DFT results

cinnabar-type HgSe by r2SCAN+D4 → calculated smallest direct gap 1.139 eV [experimental value: HgSe (F-43m): band gap = 0.0 eV (zero-gap material)]